Calculated properties

When the GaMn2W (110) surface (P4/mmm) (4.2-Å-thick slab) is calculated with DFT (PBEsol), the average distance from each atom to its closest neighbor is 2.451 angstrom, the separation of the film's two opposite outermost atomic planes is 2.861 angstrom and the minimum nearest-neighbour distance is 2.403 angstrom.

When the ordered Cd0.2Zn0.8Te (100) surface (I-4) (4.9-Å-thick slab) is calculated with HSE06 hybrid DFT, the average distance from each atom to its closest neighbor is 2.561 angstrom, the separation of the film's two opposite outermost atomic planes is 4.311 angstrom and the minimum nearest-neighbour distance is 2.498 angstrom.

When the InIrY2 (110) surface (P4/mmm) (9.7-Å-thick slab) is calculated with r2SCAN meta-GGA, the average distance from each atom to its closest neighbor is 2.950 angstrom, the separation of the film's two opposite outermost atomic planes is 7.542 angstrom and the minimum nearest-neighbour distance is 2.753 angstrom.

When the ClSbSr4Te2 (100) surface (I4/mmm) (6.5-Å-thick slab) is calculated with HSE06 hybrid DFT, the average distance from each atom to its closest neighbor is 3.188 angstrom, the separation of the film's two opposite outermost atomic planes is 3.832 angstrom and the minimum nearest-neighbour distance is 3.065 angstrom.

We ran r2SCAN meta-GGA on the Se4V3 (0001) surface (P6_3/m) (5.0-Å-thick slab) and found that its average distance from each atom to its closest neighbor is 2.410 angstrom, its separation of the film's two opposite outermost atomic planes is 3.900 angstrom and its minimum nearest-neighbour distance is 2.365 angstrom.

When the BaLaNiO6Ru (100) surface (I-4) (8.3-Å-thick slab) is calculated with HSE06 hybrid DFT, the average distance from each atom to its closest neighbor is 2.017 angstrom, the separation of the film's two opposite outermost atomic planes is 7.614 angstrom and the minimum nearest-neighbour distance is 1.831 angstrom.

We ran r2SCAN meta-GGA on the La2P3Pd4 (100) surface (I-4m2) (6.2-Å-thick slab) and found that its average distance from each atom to its closest neighbor is 2.524 angstrom, its separation of the film's two opposite outermost atomic planes is 4.498 angstrom and its minimum nearest-neighbour distance is 2.296 angstrom.

We ran HSE06 hybrid DFT on the (001) surface of PbPo (Fm-3m) (16.4 Å film) and found that its average distance from each atom to its closest neighbor is 3.197 angstrom, its separation of the film's two opposite outermost atomic planes is 13.37 angstrom and its minimum nearest-neighbour distance is 3.124 angstrom.

We ran r2SCAN meta-GGA on the (10-10) surface of Hf2AlB6 (P6/mmm) (13.9 Å film) and found that its average distance from each atom to its closest neighbor is 1.974 angstrom, its separation of the film's two opposite outermost atomic planes is 12.45 angstrom and its minimum nearest-neighbour distance is 1.672 angstrom.

When the (0001) surface of TiCo3 (R-3m) (12.3 Å film) is calculated with r2SCAN meta-GGA (remark: doubtful), the average distance from each atom to its closest neighbor is 2.469 angstrom, the separation of the film's two opposite outermost atomic planes is 10.60 angstrom and the minimum nearest-neighbour distance is 2.415 angstrom.

When the BrCaI2Rb (010) surface (P2_1/m) (6.9-Å-thick slab) is calculated with HSE06 hybrid DFT, the average distance from each atom to its closest neighbor is 3.008 angstrom, the separation of the film's two opposite outermost atomic planes is 7.788 angstrom and the minimum nearest-neighbour distance is 2.679 angstrom.

We ran r2SCAN meta-GGA on the (10-11) surface of AlB2-type ScB2 (P6/mmm) (4.3 Å film) and found that its average distance from each atom to its closest neighbor is 1.962 angstrom, its separation of the film's two opposite outermost atomic planes is 2.413 angstrom and its minimum nearest-neighbour distance is 1.734 angstrom.